Relaxed structures from a DFT study of interstitial O near the interface of Al2O3 on cation-terminated In0.5Ga0.5As(001)

They can include metastable forms and reference structures, such as a clean host or a free molecule. Learned potentials proposed many of the starting structures, and made any amorphous part.

A periodic cell (Al58As48Ga28H2In28O99), relaxed in r2SCAN:
263
Lattice="11.849 0 0 0 11.7451 0 0.4268 0.5867 31.418" pbc="T T T"
Ga 9.111 3.09 0.042
In 6.545 5.619 -0.003
In 0.512 0.091 0.057
O 7.905 10.588 0.128
Ga 2.697 3.289 0.229
In 11.46 6.599 0.255
In 6.158 0.052 0.455
Ga 2.967 9.151 0.849
Ga 8.998 9.262 0.845
As 4.428 4.721 1.501
As 7.676 1.809 1.649
As 10.307 4.636 1.575
As 7.559 7.452 1.731
As 1.733 1.641 1.818
As 1.607 7.442 1.801
As 10.566 10.789 1.868
As 4.467 10.609 2.016
In 0.093 3.189 3.101
In 5.97 3.276 3.09
Ga 8.927 5.968 3.123
Ga 9.058 0.386 3.226
Ga 3.17 6.066 3.177
In 6.047 8.945 3.301
In 0.181 9.163 3.253
Ga 3.056 0.339 3.406
As 10.625 7.257 4.394
As 1.835 4.521 4.591
As 7.676 10.55 4.629
As 4.533 1.772 4.724
As 10.337 1.862 4.717
As 7.56 4.662 4.695
As 4.358 7.596 4.736
As 1.714 10.565 4.815
O 9.767 7.827 5.824
In 0.285 5.977 6.088
In 6.086 0.238 6.156
In 11.904 0.338 6.18
Ga 3.132 3.171 6.181
Ga 8.95 3.259 6.193
In 6.017 6.177 6.19
Ga 3.054 9.087 6.243
Ga 8.797 9.259 6.396
As 1.679 1.79 7.645
As 4.407 4.703 7.647
As 10.334 4.758 7.598
As 1.65 7.611 7.633
As 7.606 1.77 7.66
As 4.421 10.59 7.657
As 10.308 10.672 7.712
As 7.461 7.696 7.762
Ga 3.029 0.308 9.102
In 6 3.243 9.123
In 11.893 3.262 9.099
Ga 3.026 6.163 9.1
Ga 8.959 6.229 9.074
In 11.876 9.094 9.085
Ga 8.965 0.36 9.175
In 5.9 9.135 9.243
As 1.639 10.57 10.541
As 4.395 1.771 10.577
As 10.343 1.793 10.627
As 1.647 4.731 10.568
As 7.622 4.737 10.556
As 4.35 7.584 10.638
As 10.322 7.625 10.594
As 7.596 10.594 10.606
Ga 3.017 3.26 11.999
Ga 8.976 3.291 12.041
Ga 2.953 9.073 12.004
Ga 8.943 9.086 12.043
In 11.929 0.279 12.078
In 6.031 0.351 12.061
In 6.038 6.168 12.086
In 11.926 6.177 12.095
As 4.373 10.536 13.364
As 1.644 1.85 13.486
As 7.619 1.861 13.51
As 4.398 4.682 13.494
As 10.301 10.522 13.51
As 10.35 4.687 13.572
As 7.64 7.623 13.585
As 1.633 7.677 13.581
Ga 3.06 0.304 14.75
Ga 8.98 0.333 14.896
Ga 3.041 6.152 14.938
In 5.97 9.172 14.898
In 5.951 3.229 15.025
In 11.923 3.245 15.113
Ga 9.005 6.107 15.079
In 11.779 9.026 15.088
As 1.599 10.731 16.207
As 4.491 1.489 16.333
As 7.453 10.794 16.305
As 4.49 7.59 16.38
As 10.363 1.61 16.503
As 7.635 4.573 16.534
As 1.767 4.735 16.492
As 10.366 7.465 16.7
Ga 2.894 9.083 17.401
Ga 8.749 9.143 17.497
Ga 3.071 2.932 17.622
In 6.409 6.474 17.793
In 0.424 0.506 18.017
Ga 8.876 2.853 18.006
O 1.526 8.027 18.144
In 6.088 0.417 18.278
In 0.496 6.21 18.309
O 7.371 8.194 18.389
O 1.625 2.143 18.577
O 7.861 1.517 18.92
O 4.347 3.348 18.933
H 9.64 3.741 19.023
O 2.818 10.047 19.083
O 8.753 10.192 19.122
O 3.383 6.036 19.501
O 4.341 0.72 19.59
Al 1.366 9.008 19.583
O 5.735 10.271 19.674
O 0.745 4.64 19.761
Al 4.596 4.854 19.777
O 6.085 5.849 19.786
Al 7.229 9.322 19.762
O 11.512 9.35 19.827
O 11.683 11.775 19.95
Al 1.17 2.972 20.064
Al 10.209 10.658 20.12
Al 4.053 10.806 20.137
O 11.812 6.973 20.465
Al 4.395 2.262 20.565
Al 8.039 1.487 20.739
O 11.487 2.514 20.811
O 6.298 2.214 20.89
O 2.288 8.333 20.937
Al 3.121 6.826 20.987
O 9.602 0.506 21.107
O 2.622 2.942 21.078
Al 0.485 5.527 21.246
O 7.218 8.227 21.192
Al 11.029 8.355 21.329
O 4.778 4.037 21.364
Al 6.225 6.728 21.354
O 9.614 9.56 21.408
O 8.591 3.108 21.496
Al 11.452 0.857 21.624
O 3.219 10.627 21.793
Al 10.321 3.296 21.937
Al 6.735 3.7 21.9
O 7.371 11.932 21.906
O 2.152 5.672 21.987
O 4.576 6.937 21.977
O 4.33 1.21 22.161
O 10.985 4.919 22.228
O 1.279 0.932 22.376
Al 3.097 4.087 22.424
O 6.953 5.45 22.351
O 9.923 7.402 22.46
Al 8.521 8.564 22.488
O 0.366 9.059 22.512
Al 2.185 9.255 22.462
Al 6.011 1.095 22.595
Al 9.01 11.494 22.793
Al 2.902 12.114 22.807
O 10.893 11.448 23.02
O 11.039 2.325 23.241
O 6.545 2.703 23.349
Al 10.302 6.04 23.483
O 1.634 3.75 23.595
O 2.909 8.102 23.624
O 4.188 4.749 23.689
O 8.579 9.971 23.664
Al 1.07 2.064 23.78
Al 3.837 6.56 23.795
O 7.638 7.692 23.825
Al 11.835 10.229 23.807
O 8.865 1.167 23.938
Al 7.288 5.996 24.042
O 1.818 10.334 24.063
O 8.975 5.18 24.232
O 2.828 1.285 24.349
O 6.196 0.462 24.363
O 11.783 6.363 24.428
Al 7.359 1.778 24.587
Al 1.21 5.108 24.717
O 5.321 6.814 24.711
Al 10.34 1.673 24.889
Al 8.206 8.939 25.087
Al 2.43 8.98 25.089
O 12.121 1.444 25.22
Al 5.069 4.625 25.227
O 6.824 4.779 25.239
O 2.657 5.942 25.24
O 11.049 9.551 25.225
O 6.386 9.543 25.379
O 9.505 7.561 25.545
Al 8.563 4.137 25.699
Al 11.432 7.765 25.696
O 10.266 3.351 25.778
Al 6.114 11.223 25.841
Al 3.729 1.444 25.87
Al 5.429 8.157 25.876
O 4.661 3.006 25.954
O 7.858 2.515 26.051
O 1.274 8.309 26.208
O 3.759 8.746 26.205
O 9.779 0.492 26.265
O 1.065 4.293 26.296
O 4.606 11.788 26.531
O 8.621 9.695 26.685
Al 10.313 10.499 26.684
Al 0.778 1.031 26.82
O 4.557 5.344 26.883
Al 2.65 5.091 27.005
Al 9.404 6.642 27.045
O 11.168 6.551 27.039
O 12.132 11.159 27.045
O 2.43 1.471 27.111
Al 11.451 3.648 27.081
O 6.6 7.465 27.065
O 8.74 5.039 27.243
O 6.982 12.042 27.198
Al 8.489 1.277 27.362
Al 2.634 8.077 27.583
Al 4.884 3.648 27.725
O 11.588 2.047 27.857
O 1.949 6.436 27.971
Al 7.658 8.831 28.022
Al 5.624 6.322 28.107
O 3.132 3.793 28.195
O 10.85 9.435 28.193
Al 5.451 12.086 28.347
Al 12.138 6.189 28.435
O 4.196 7.544 28.396
O 6.081 9.703 28.422
O 4.947 2.075 28.458
O 8.78 2.66 28.524
O 6.28 4.609 28.466
O 8.89 7.456 28.456
Al 0.405 10.38 28.592
Al 3.116 1.932 28.744
Al 8.021 4.214 28.704
O 11.779 4.477 28.679
O 1.998 9.502 28.678
O 9.279 12.043 28.817
O 3.743 11.883 29.137
Al 10.64 1.347 29.222
Al 10.018 8.465 29.448
Al 5.226 8.552 29.412
O 8.465 9.497 29.508
O 6.221 7.106 29.723
O 11.465 7.178 29.662
O 11.81 11.726 29.709
Al 3.056 10.454 29.755
Al 8.11 11.155 29.785
O 6.549 12.013 29.828
O 1.753 2.106 29.904
Al 0.671 3.513 30.006
O 8.343 4.738 30.416
O 10.927 2.632 30.539
O 4.221 9.368 30.571
H 4.165 3.233 30.677
O 1.526 4.623 31.055
O 10.483 8.799 31.172
O 2.177 10.752 31.248

A periodic cell (Al58As48Ga28H2In28O99), relaxed in r2SCAN:
263
Lattice="11.849 0 0 0 11.7451 0 0.4268 0.5867 31.418" pbc="T T T"
In 0.439 0.106 0.044
Ga 9.121 3.128 0.104
O 7.892 10.587 0.131
Ga 2.675 3.29 0.232
In 11.416 6.653 0.287
In 6.175 0.045 0.492
Ga 2.873 9.188 0.836
Ga 8.952 9.279 0.907
As 4.38 4.733 1.509
As 7.543 7.328 1.601
As 7.693 1.823 1.686
As 10.288 4.721 1.657
As 1.692 1.65 1.81
As 1.555 7.476 1.845
As 10.561 10.798 1.893
As 4.39 10.642 1.983
In 5.789 8.675 2.975
In 0.145 3.291 3.085
In 5.941 3.28 3.071
Ga 3.118 6.077 3.202
Ga 8.874 6.061 3.225
Ga 9.208 0.535 3.269
In 0.09 9.133 3.325
Ga 2.997 0.353 3.404
O 7.515 9.706 3.39
As 4.46 1.818 4.703
As 7.542 4.626 4.703
As 1.726 4.671 4.659
As 10.275 7.598 4.657
As 7.927 10.748 4.739
As 10.461 1.98 4.756
As 4.335 7.574 4.774
As 1.695 10.556 4.811
In 6.017 0.254 6.105
In 0.092 6.165 6.102
In 0.096 0.355 6.194
Ga 3.079 3.249 6.172
Ga 8.964 3.26 6.207
In 6.038 6.161 6.184
Ga 3.044 9.107 6.246
Ga 9.066 9.117 6.221
As 7.628 1.713 7.622
As 10.358 4.72 7.639
As 1.679 7.603 7.646
As 7.633 7.66 7.638
As 1.728 1.79 7.656
As 4.439 4.695 7.652
As 4.448 10.569 7.653
As 10.402 10.587 7.684
Ga 3.082 0.303 9.108
Ga 8.998 0.284 9.123
In 6.047 3.21 9.1
In 11.946 3.237 9.116
Ga 3.065 6.15 9.099
Ga 9.003 6.187 9.095
In 6.029 9.099 9.133
In 11.967 9.09 9.14
As 10.364 1.748 10.589
As 4.441 1.765 10.58
As 1.685 4.728 10.577
As 7.643 4.715 10.556
As 4.434 7.593 10.577
As 10.362 7.613 10.597
As 1.703 10.584 10.574
As 7.636 10.561 10.59
In 6.071 0.325 12.047
Ga 3.053 3.252 12.002
Ga 9.009 3.257 12.021
Ga 3.034 9.062 11.986
Ga 8.98 9.065 12.044
In 11.952 0.275 12.084
In 6.061 6.159 12.077
In 11.958 6.165 12.105
As 4.419 10.525 13.372
As 1.674 1.843 13.487
As 7.65 1.84 13.502
As 4.43 4.676 13.495
As 10.33 10.508 13.51
As 10.376 4.661 13.561
As 7.667 7.605 13.581
As 1.686 7.673 13.563
Ga 3.088 0.292 14.749
Ga 9.007 0.316 14.898
Ga 3.069 6.143 14.939
In 6.005 9.154 14.908
In 5.983 3.215 15.019
In 11.948 3.233 15.117
Ga 9.03 6.088 15.072
In 11.82 9.013 15.079
As 1.624 10.725 16.21
As 4.51 1.488 16.334
As 7.476 10.787 16.309
As 4.511 7.581 16.388
As 10.383 1.599 16.506
As 7.66 4.562 16.533
As 1.784 4.732 16.491
As 10.39 7.456 16.689
Ga 2.912 9.074 17.409
Ga 8.77 9.134 17.5
Ga 3.081 2.926 17.624
In 6.43 6.461 17.798
In 0.438 0.494 18.026
Ga 8.891 2.838 18.009
O 1.534 8.024 18.146
In 6.096 0.411 18.282
In 0.508 6.206 18.309
O 7.391 8.183 18.39
O 1.632 2.139 18.578
O 7.866 1.512 18.925
O 4.351 3.346 18.938
H 9.655 3.727 19.026
O 2.827 10.041 19.088
O 8.762 10.187 19.122
O 3.383 6.036 19.506
O 4.347 0.716 19.594
Al 1.369 9.005 19.584
O 5.744 10.267 19.67
O 0.748 4.637 19.761
Al 4.596 4.854 19.782
O 6.086 5.846 19.789
Al 7.238 9.316 19.76
O 11.516 9.349 19.829
O 11.684 11.775 19.958
Al 1.172 2.968 20.065
Al 10.212 10.659 20.127
Al 4.059 10.803 20.143
O 11.81 6.97 20.465
Al 4.396 2.26 20.57
Al 8.038 1.487 20.745
O 11.487 2.515 20.81
O 6.298 2.215 20.895
O 2.284 8.331 20.942
Al 3.121 6.825 20.994
O 9.601 0.505 21.114
O 2.622 2.94 21.082
Al 0.484 5.524 21.247
O 7.22 8.226 21.193
Al 11.028 8.352 21.331
O 4.776 4.037 21.369
Al 6.224 6.728 21.358
O 9.615 9.557 21.411
O 8.59 3.11 21.498
Al 11.449 0.862 21.636
O 3.22 10.625 21.797
Al 10.32 3.296 21.936
Al 6.733 3.701 21.906
O 7.368 11.933 21.912
O 2.149 5.67 21.99
O 4.575 6.938 21.982
O 4.329 1.208 22.166
O 10.984 4.918 22.229
O 1.277 0.93 22.381
Al 3.094 4.086 22.43
O 6.949 5.45 22.357
O 9.921 7.401 22.464
Al 8.52 8.564 22.493
O 0.361 9.059 22.517
Al 2.179 9.256 22.464
Al 6.009 1.096 22.603
Al 9.003 11.498 22.803
Al 2.9 12.112 22.812
O 10.886 11.449 23.032
O 11.038 2.317 23.236
O 6.541 2.705 23.356
Al 10.299 6.036 23.485
O 1.63 3.75 23.601
O 2.903 8.101 23.626
O 4.184 4.751 23.694
O 8.572 9.972 23.669
Al 1.073 2.061 23.789
Al 3.832 6.561 23.802
O 7.63 7.694 23.826
Al 11.826 10.226 23.816
O 8.854 1.178 23.942
Al 7.283 5.998 24.046
O 1.812 10.336 24.063
O 8.968 5.181 24.231
O 6.19 0.463 24.37
O 2.822 1.287 24.353
O 11.774 6.359 24.437
Al 7.348 1.782 24.601
Al 1.208 5.109 24.724
O 5.313 6.813 24.723
Al 10.338 1.672 24.886
Al 8.194 8.94 25.094
Al 2.421 8.982 25.089
O 12.115 1.445 25.226
Al 5.063 4.627 25.235
O 6.821 4.78 25.245
O 2.655 5.943 25.25
O 11.037 9.548 25.232
O 6.372 9.543 25.385
O 9.49 7.558 25.554
Al 8.561 4.137 25.696
Al 11.421 7.763 25.703
O 10.26 3.353 25.766
Al 6.09 11.222 25.844
Al 3.712 1.447 25.88
Al 5.414 8.159 25.888
O 4.654 3.006 25.959
O 7.848 2.516 26.072
O 1.263 8.306 26.202
O 3.746 8.756 26.206
O 1.057 4.299 26.303
O 9.766 12.231 26.256
O 4.584 11.787 26.533
O 8.604 9.693 26.694
Al 10.3 10.496 26.696
Al 0.755 1.04 26.837
O 4.556 5.342 26.895
Al 2.638 5.099 27.02
O 2.412 1.478 27.119
Al 11.437 3.665 27.081
Al 9.394 6.645 27.059
O 11.158 6.563 27.056
O 6.59 7.465 27.071
O 12.107 11.166 27.056
O 8.754 5.026 27.248
O 6.958 12.04 27.201
Al 8.478 1.248 27.35
Al 2.609 8.087 27.583
Al 4.88 3.644 27.729
O 11.568 2.068 27.858
O 1.929 6.445 27.983
Al 7.637 8.827 28.032
Al 5.617 6.316 28.108
O 3.127 3.798 28.203
O 10.825 9.444 28.212
O 4.176 7.548 28.384
O 6.057 9.697 28.442
Al 5.435 12.084 28.364
O 4.934 2.074 28.464
O 8.867 2.636 28.523
O 6.301 4.589 28.458
Al 12.119 6.205 28.461
O 8.872 7.453 28.471
Al 12.211 10.415 28.62
Al 8.047 4.182 28.698
O 11.764 4.49 28.684
O 1.961 9.515 28.667
Al 3.1 1.938 28.753
O 9.238 12.023 28.801
O 3.728 11.886 29.141
Al 10.534 1.43 29.202
Al 5.19 8.544 29.425
Al 9.991 8.477 29.472
O 8.431 9.487 29.521
O 6.178 7.083 29.725
O 11.433 7.185 29.691
Al 3.024 10.457 29.739
O 11.736 11.781 29.701
Al 8.084 11.146 29.791
O 6.533 12.021 29.848
O 1.737 2.118 29.91
Al 0.654 3.524 30.011
O 8.345 4.695 30.412
O 10.904 2.67 30.565
O 4.165 9.36 30.576
H 4.154 3.251 30.68
O 1.505 4.63 31.065
O 10.462 8.846 31.194
O 2.1 10.76 31.204
In 6.951 6.123 31.374

A periodic cell (Al58As48Ga28H2In28O99, charge +1, net moment 1 μB), relaxed in r2SCAN:
263
Lattice="11.849 0 0 0 11.7451 0 0.4268 0.5867 31.418" pbc="T T T"
Ga 9.116 3.14 0.084
Ga 2.663 3.416 0.244
In 11.49 6.443 0.216
O 8.065 10.553 0.245
In 6.209 11.744 0.523
Ga 8.874 8.983 0.844
Ga 2.94 9.142 0.848
As 4.344 4.815 1.519
As 7.566 1.905 1.646
As 10.233 4.689 1.687
As 1.704 1.731 1.817
As 7.398 7.349 1.806
As 1.562 7.411 1.758
As 10.527 11.403 1.83
As 4.417 10.622 2.014
O 10.213 9.64 2.082
In 5.806 3.298 3.094
In 11.884 3.227 3.153
Ga 3.085 6.109 3.226
Ga 8.851 0.594 3.339
Ga 8.826 6.01 3.279
In 11.859 8.837 3.308
In 5.961 8.973 3.332
Ga 2.968 0.349 3.372
As 7.638 10.554 4.614
As 4.408 1.776 4.731
As 1.674 4.646 4.654
As 7.443 4.604 4.723
As 1.524 10.536 4.661
As 10.272 1.933 4.795
As 10.204 7.484 4.751
As 4.292 7.61 4.766
In 6.013 0.243 6.143
In 11.83 0.309 6.163
Ga 3.007 3.213 6.182
In 5.935 6.146 6.208
In 11.916 6.088 6.183
Ga 2.915 9.111 6.183
Ga 8.931 9.091 6.17
Ga 8.864 3.276 6.266
As 1.624 1.747 7.622
As 1.612 7.615 7.649
As 7.542 7.649 7.633
As 4.346 10.563 7.599
As 10.279 10.551 7.635
As 7.55 1.725 7.67
As 4.349 4.67 7.66
As 10.28 4.699 7.685
Ga 3.001 0.288 9.089
Ga 8.924 0.263 9.126
In 5.958 3.213 9.137
In 11.879 3.195 9.135
Ga 2.996 6.148 9.106
Ga 8.931 6.197 9.113
In 5.924 9.098 9.113
In 11.864 9.085 9.124
As 4.357 1.742 10.576
As 10.298 1.713 10.597
As 1.618 4.713 10.566
As 7.579 4.712 10.562
As 4.372 7.58 10.577
As 10.297 7.608 10.605
As 7.554 10.543 10.574
As 1.626 10.569 10.55
In 6.01 0.319 12.046
Ga 2.991 3.244 12.003
Ga 8.954 3.246 12.023
Ga 2.968 9.056 11.978
Ga 8.913 9.062 12.045
In 11.905 0.261 12.095
In 6.009 6.16 12.091
In 11.903 6.154 12.107
As 4.363 10.514 13.362
As 1.624 1.836 13.489
As 7.598 1.83 13.497
As 4.38 4.664 13.49
As 10.278 10.496 13.507
As 10.329 4.648 13.559
As 7.62 7.602 13.586
As 1.637 7.662 13.556
Ga 3.05 0.291 14.749
Ga 8.971 0.317 14.898
Ga 3.032 6.139 14.938
In 5.964 9.161 14.906
In 5.941 3.211 15.02
In 11.912 3.234 15.124
Ga 8.994 6.08 15.075
In 11.78 9.007 15.077
As 1.592 10.716 16.204
As 4.488 1.47 16.332
As 7.451 10.78 16.309
As 4.487 7.574 16.379
As 10.357 1.592 16.505
As 7.626 4.554 16.53
As 1.764 4.723 16.494
As 10.367 7.444 16.687
Ga 2.897 9.074 17.399
Ga 8.759 9.13 17.497
Ga 3.081 2.922 17.628
In 6.413 6.466 17.794
In 0.432 0.499 18.021
Ga 8.874 2.838 18.009
O 1.53 8.019 18.143
In 6.096 0.407 18.286
In 0.501 6.205 18.312
O 7.379 8.183 18.388
O 1.632 2.136 18.579
O 7.863 1.508 18.933
O 4.361 3.34 18.935
H 9.64 3.734 19.018
O 2.83 10.041 19.078
O 8.768 10.18 19.121
O 3.402 6.032 19.5
O 4.357 0.716 19.6
Al 1.377 9 19.583
O 5.75 10.267 19.673
O 0.76 4.637 19.763
Al 4.612 4.848 19.778
O 6.104 5.84 19.788
Al 7.242 9.314 19.762
O 11.526 9.35 19.829
O 11.691 11.776 19.955
Al 1.185 2.969 20.068
Al 10.219 10.657 20.123
Al 4.065 10.799 20.137
O 11.829 6.974 20.467
Al 4.41 2.257 20.576
Al 8.048 1.487 20.754
O 11.503 2.513 20.819
O 6.311 2.217 20.91
O 2.305 8.328 20.935
Al 3.14 6.822 20.987
O 9.613 0.508 21.118
O 2.638 2.938 21.081
Al 0.503 5.527 21.247
O 7.237 8.227 21.197
Al 11.045 8.358 21.332
O 4.79 4.038 21.369
Al 6.245 6.725 21.353
O 9.632 9.564 21.415
O 8.607 3.11 21.509
Al 11.47 0.857 21.628
O 3.235 10.625 21.791
Al 10.338 3.297 21.943
Al 6.756 3.705 21.913
O 7.386 11.943 21.936
O 2.17 5.67 21.989
O 4.595 6.933 21.977
O 4.344 1.211 22.179
O 11.004 4.92 22.231
O 1.297 0.932 22.388
Al 3.12 4.087 22.424
O 6.971 5.456 22.363
O 9.941 7.408 22.464
Al 8.54 8.573 22.496
O 0.385 9.065 22.516
Al 2.205 9.252 22.457
Al 6.024 1.106 22.619
Al 9.026 11.509 22.808
Al 2.918 12.103 22.821
O 10.91 11.461 23.034
O 11.06 2.331 23.252
O 6.56 2.716 23.371
Al 10.323 6.044 23.479
O 1.664 3.751 23.602
O 2.937 8.104 23.621
O 4.215 4.747 23.695
O 8.607 9.984 23.675
Al 1.091 2.069 23.786
Al 3.875 6.565 23.794
O 7.662 7.711 23.837
Al 11.859 10.239 23.808
O 8.881 1.178 23.965
Al 7.296 6.018 24.052
O 1.846 10.341 24.059
O 8.995 5.203 24.245
O 6.207 0.482 24.402
O 2.85 1.271 24.369
O 11.808 6.373 24.421
Al 7.375 1.795 24.613
Al 1.242 5.121 24.708
O 5.364 6.832 24.7
Al 10.365 1.682 24.895
Al 2.46 8.987 25.081
Al 8.236 8.959 25.099
O 12.146 1.465 25.237
Al 5.104 4.589 25.218
O 6.852 4.782 25.245
O 2.691 5.952 25.237
O 11.079 9.57 25.235
O 6.422 9.564 25.403
O 9.528 7.589 25.546
Al 8.588 4.15 25.699
Al 11.459 7.78 25.678
O 10.286 3.361 25.775
Al 3.76 1.425 25.882
Al 5.463 8.17 25.869
Al 6.14 11.237 25.876
O 4.706 2.983 25.967
O 7.879 2.527 26.086
O 1.303 8.319 26.203
O 3.791 8.754 26.198
O 9.808 0.506 26.292
O 1.098 4.309 26.293
O 4.635 11.785 26.582
O 8.652 9.714 26.71
Al 10.347 10.511 26.698
Al 0.807 1.049 26.835
O 4.606 5.339 26.868
Al 2.697 5.101 26.987
O 11.19 6.575 27.021
Al 9.425 6.661 27.036
O 2.465 1.471 27.134
Al 11.48 3.664 27.063
O 6.628 7.484 27.073
O 12.157 11.176 27.057
O 8.779 5.048 27.247
O 7.011 12.051 27.243
Al 8.52 1.277 27.379
Al 2.664 8.09 27.57
Al 4.94 3.645 27.724
O 11.625 2.079 27.87
O 1.992 6.442 27.956
Al 7.683 8.856 28.043
Al 5.657 6.325 28.091
O 3.186 3.804 28.183
O 10.874 9.469 28.236
Al 12.178 6.208 28.392
O 4.222 7.546 28.39
Al 5.504 12.082 28.402
O 5.004 2.085 28.502
O 8.876 2.664 28.547
O 6.33 4.611 28.465
O 8.916 7.472 28.454
O 6.097 9.716 28.457
Al 0.431 10.418 28.611
Al 3.165 1.968 28.742
Al 8.074 4.217 28.699
O 11.787 4.509 28.656
O 2.027 9.525 28.669
O 9.312 12.053 28.86
Al 10.626 1.431 29.223
O 3.781 11.912 29.199
Al 5.239 8.546 29.421
Al 10.055 8.447 29.453
O 11.521 7.182 29.636
O 8.487 9.488 29.565
O 6.235 7.098 29.729
O 11.844 11.793 29.713
Al 3.087 10.456 29.752
O 1.794 2.206 29.893
Al 8.21 11.153 29.872
O 6.629 11.976 29.905
Al 0.664 3.58 29.996
O 8.355 4.747 30.424
O 10.939 2.706 30.566
O 4.22 9.35 30.588
H 4.122 3.359 30.687
O 1.467 4.731 31.057
O 10.463 8.675 31.199
O 2.171 10.751 31.235
In 1.087 0.773 31.375
In 6.932 6.152 31.404
